Calculated properties

monoclinic sodium thallium copper iodide NaTlCuI3 in P21/m was studied in r²SCAN+rVV10, where its volume per atom equals 33.6 Å³ per atom.